a-InZnO (In:Zn = 1:1), In atom (bonded to 4 O at 2.06 to 2.09 Å), defect-free, quenched sample 5 by r2SCAN (remark: such values missed their lab check, which had only other elements; a learned potential made the glass) -> C_Q (e²qQ/h) of ¹¹⁵In -207 MHz, quadrupolar asymmetry parameter ηQ 0.58
interstitial C near the interface of amorphous Al2O3 on amorphous InGaZn4O7, 0.1 Å into the amorphous Al2O3 from interface 2, bonded to 2 O + 1 Zn at charge +3, bonded to 1 Ga + 1 O + 1 Zn at charge 0 by HSE06 (remark: one site in one model; one charge is only metastable; includes a wider rearrangement of the stack; the defect moves or rebonds away from this site; this method missed its lab check; includes rebonding) -> ΔQ between the relaxed geometries of charge states +2 and 0 25.8 amu^½ Å
beta-gallium sesquioxide (space group No. 12), Ti-Li pair (TiGa–LiGa), in its lowest form at each charge by DD-r2SCAN (remark: not checked against measurements) -> relaxation volume at charge +1, Fermi level at the top of the valence band 4.8 Å³, ΔV_rel (q = +1, EF = EC) 12.0 Å³
phosphosilicate glass (PSG) with P:Si = 1:8 (Si32P4O74 model), reaction P=O + HCl → P(Cl)-OH of one molecule with one P=O bond, at one 1.45 Å bond picked as typical, with the attacked P bonded to O at 1.45, O at 1.57, O at 1.58 and O at 1.58 Å, and the double bond's O to 1 P, at the transition state by r2SCAN+rVV10 (remark: the glass is a bond-switching model) -> q_Bader(attacked P) 3.64 e, Bader atomic charge of O in the double bond -1.41 e, q_Bader(Cl of the molecule) -0.64 e, net Bader charge on the transferring H 0.67 e
CoSi2(111) with an Si-Co-Si surface trilayer, originally bare, with an adsorbed N density of 0.9 atoms nm⁻², 1.10 nm² cell by rev-vdW-DF2//r2SCAN+rVV10 (remark: a rebuilt layer, which a real surface needn't reach; r2SCAN+rVV10's magnetism here may be an artefact) -> WF 5.03 eV, ΔΦ relative to the unmodified surface -0.27 eV
amorphous In-Ga-Zn-O (In:Ga:Zn = 4:1:1), O atom (bonded to 1 In and 2 Ga; 3.21 Å from the defect) at an O vacancy (charge 0; the missing O was bonded to 2 In and 1 Ga; nearest metals In at 1.3 Å, In at 1.9 Å, Ga at 2.6 Å, Zn at 3.1 Å and In at 3.9 Å) by HSE06 on r2SCAN geometries (remark: such values missed their lab check; a learned potential made the glass; the sign means little, as η is near 1) -> ¹⁷O quadrupole coupling C_Q (eQV_zz/h) -5.01 MHz
amorphous In-Zn oxide (In:Zn = 1:5), Zn atom (bonded to 5 O at 1.98 to 2.23 Å), defect-free, quenched sample 5 by r2SCAN (remark: such values missed their lab check; a learned potential made the glass) -> C_Q (e²qQ/h) of ⁶⁷Zn 13.5 MHz, quadrupolar asymmetry parameter ηQ 0.26
gaseous W(CO)5(NMe3), name: pentacarbonyl(trimethylamine)tungsten by ωB97M-V//ωB97X-D3(BJ) (remark: not checked against measurements) -> E(neutral) − E(anion) with both at the neutral equilibrium geometry 0.23 eV, AEA 0.66 eV, vertical photodetachment energy of the anion 1.08 eV
bare W(100), one impact of a neutral 25 eV He atom, incident along the normal, on a line that passes 0.55 Å from W at the top and 1.49 Å from W 1.5 Å below the top, slab at 0 K by r2SCAN molecular dynamics (remark: one trajectory, not a mean) -> kinetic energy of the remaining atoms at the end of the simulation (97 fs) 0.42 eV, end-of-run PE gain (after 97 fs) 0.84 eV, accumulated damping loss E_damp to the surrounding solid at the last time step (t = 97 fs) 0.02 eV
C on O's site near the interface of amorphous Al2O3 on β-Ga2O3(-201), 3.4 Å into the β-Ga2O3 from interface 1 by TASK (remark: one site in one model; a metastable level in HSE06; includes a wider rearrangement of the stack; an unsure charge correction; its depth differs with its charge; the same calculation in HSE06 missed its lab check) -> (+4/+3) CTL referenced to the VBM of β-Ga2O3 2.29 eV
gallium mononitride (space group No. 186), Li_Ga at the perfect basal screw dislocation, Burgers vector 1/3⟨11-20⟩, line along ⟨11-20⟩, core structure: shuffle set, in the middle of a six-membered ring, one defect per 12.7 Å of line by r2SCAN (remark: this method missed its lab check in Si) -> defect–dislocation interaction energy at defect charge q = -2, with attraction counted as positive 0.98 eV, defect–dislocation interaction energy at defect charge q = 0, with attraction counted as positive 1.62 eV, defect–dislocation interaction energy at defect charge q = -1, with attraction counted as positive 1.36 eV
an O vacancy near the interface of amorphous SiO2 on β-Ga2O3(-201), 0.9 Å into the β-Ga2O3 from interface 2, at a site bonded to 3 Ga by TASK (remark: one site in one model; a metastable level in HSE06; not converged with the cell's size; the same calculation in HSE06 missed its lab check) -> (+2/+1) CTL referenced to the VBM of β-Ga2O3 2.15 eV
bare Ti(0001), surface Ti atom (bonded to 9 Ti, and to 2 Cl of the adsorbate; 0.1 Å above the adsorbate-free surface's top heavy atom; one of 2 alike) beside the adsorbed product of the step MoCl5 → MoCl4* + Cl*, coverage 0.84 per nm² by r2SCAN ΔSCF on r2SCAN+rVV10 geometries (remark: its lab check passed, but had no case like this; the product may have lower forms) -> EB(Ti 2p3/2) (EF = 0, calibrated to one experimental line) 453.83 eV, Ti 2p3/2 BE shift from the substrate signal 0.10 eV, Ti 2p3/2 CLS in the initial-state approximation, relative to the substrate peak 0.29 eV, final-state contribution to the Ti 2p3/2 core-level shift relative to the substrate peak -0.19 eV
CH3C(CH2)CH3* → CH3C(CH)CH3* + H* over the clean Al-terminated D023-ZrAl3(110) surface by harmonic transition-state theory on optB88-vdW//rev-vdW-DF2 (remark: the same calculation in rev-vdW-DF2 missed its lab check on barriers) -> log10 of the forward rate constant in s⁻¹ at 200 °C -0.1, log10 of the forward rate constant in s⁻¹ at 300 °C 2.2, log10 of the forward rate constant in s⁻¹ at 400 °C 3.9, 300 °C reverse rate constant per site at unit coverages, log10(k/s⁻¹) 1.2, base-10 logarithm of the reactive sticking coefficient at 300 °C -7.2
diamond cubic Si (space group Fd-3m), Au on Si's site next to Se on Si's site, in its lowest form at each charge by HSE06 -> lowest of the three principal elastic dipole components, charge -1, Fermi level pinned to the VBM (positive = lattice dilation) 4.0 eV, P2 (principal elastic dipole components ordered P1 ≤ P2 ≤ P3, positive = expansive), q = -1, EF = E_VBM 5.2 eV, P_max(q = -1, EF = E_VBM), largest eigenvalue of the elastic dipole tensor (positive = expansion) 5.2 eV
NiCl2 on a NiSi(010) surface terminated by both Ni and Si atoms (indexed with b < a < c) by rev-vdW-DF2 (remark: some starts fell apart, so it may be short-lived) -> change in zero-point vibrational energy (ZPVE) upon adsorption 0.03 eV, adsorbate net charge from Bader charge analysis -1.20 e, change in work function due to adsorption of one adsorbate per 1.16 nm² 0.16 eV, top harmonic vibrational frequency of the adsorbed species 270 cm⁻¹
pristine Ta(110), band of the bend of CH bonded to two C and two Ta (mixed with the C-C stretch of CH bonded to two C and two Ta; the 6th highest in wavenumber of 9 such; 3 modes per cell) at the reacting site after the step RuCp2 → Ru(C5H5)* + C5H5*, 1.2 nm² cell by rev-vdW-DF2 (remark: not checked against measurements; the product may have lower forms) -> infrared intensity I⊥ (per cell, field perpendicular to the surface plane) 2.7 km/mol
TS of the ligand exchange ZnCl2(g) + SiH(CH3)3(g) → ZnHCl(g) + SiCl(CH3)3(g), singlet path by ωB97X-D3(BJ) -> length of the forming Si–Cl bond 2.52 Å, Mayer bond index for the forming Si-Cl bond 0.47
a-InGaO (In:Ga = 3:1), In atom (bonded to 6 O; to 5 O without the defect; 3.39 Å from the defect) at an O vacancy holding two H (charge 0; as two H on metals; the missing O was bonded to 4 In; nearest metals In at 2.2 Å, In at 2.2 Å, In at 2.2 Å, In at 2.4 Å and In at 3.7 Å) by r2SCAN (remark: not checked against measurements; a learned potential made the glass; with the core hole its sign may differ) -> In 1s binding energy shift in the initial-state approximation, relative to the In mean in the pristine film 0.24 eV, initial-state In 1s core-level binding energy shift relative to the same atom in the defect-free structure 0.01 eV
gas-phase DEA reaction MoFCl5 + e⁻ → MoCl5 + F⁻ by CCSD(T)//ωB97X-D3(BJ) (remark: not checked against measurements; some of this molecule's thresholds have a large triples correction) -> thermodynamic threshold energy at 0 K -0.54 eV
gaseous RhCl2, name: rhodium dichloride by G0W0@ωB97X-D3(BJ)//ωB97X-D3(BJ) (remark: not checked against measurements) -> binding energy of occupied level 13, counted from the highest, with levels of like energy grouped 24.7 eV, binding energy of occupied level 14, counted from the highest, with levels of like energy grouped 25.3 eV
cubic zinc monosulfide, diffusion of interstitial B, path: the lowest for long-range travel, charge -1 by HSE06 (remark: a rival form or path lies close; not checked against measurements) -> activation volume for migration (positive when the barrier increases with pressure) -1.1 Å³, minimum ∂Em/∂ε_biax over orientations, (001) plane, tensile strain positive -82 meV/%, highest slope of migration energy vs. tensile biaxial strain in the (001) plane among hop orientations 115 meV/%, smallest signed change in migration barrier per unit tensile strain over all orientations, uniaxial stress along [110] -76 meV/%, maximum strain derivative of the migration barrier over orientations, uniaxial stress along [110] (tensile strain positive) 78 meV/%
the reaction AlCl3* → AlCl2* + Cl* on Al/Sc-terminated Al3Sc(111) precovered with 4.3 N(CH3)2 per nm², 1.16 nm² cell by harmonic transition-state theory on optB88-vdW//rev-vdW-DF2 (remark: the same calculation in rev-vdW-DF2 missed its lab check on clean surfaces' barriers; the saddle has no imaginary mode on a rigid slab; the surface itself rearranges; may be too fast, as any rise to the separated fragments isn't counted) -> log10 of the reactive uptake coefficient at 300 °C, excluding site blocking by the layer 0.0
Rh (space group Fm-3m), randomly placed Ag atoms on Rh sites, 5.8 per 100 lattice sites by PBEsol -> smallest nearest-neighbour separation between silver atoms 2.67 Å, shortest Ag–Rh distance 2.67 Å, smallest nearest-neighbour separation between rhodium atoms 2.59 Å